* Si center in a FER zeosil containing 0 Ge: PBE-D3 binding energy of H2O 31.5 kJ mol⁻¹, binding energy of CH3CN 64.9 kJ mol⁻¹, pore-limiting diameter (PLD) 3.9 angstrom
* ZSM-22-type SiGeO4 (TON) with 2 CF2 linkages: r2SCAN-D4 binding energy of H2O 42.3 kJ mol⁻¹, mass density (ρ) 2.68 g/cc
* ZSM-22-type SiO2 (TON) with 1 CF2 linkages: r2SCAN-D4 binding energy of H2O 37.3 kJ mol⁻¹, mass density (ρ) 2.01 g/cc